Computed values

| crystal | space group | theory | effective mass of electrons at an angle of 7° to [011] [m₀] | effective mass of electrons at an angle of 18° to [101] [m₀] | effective mass of electrons at an angle of 15° to [110] [m₀] |
|---|---|---|---|---|---|
| C13H13N5O6 | P-1 | r²SCAN+rVV10 | 4.3 | 28 | 32 |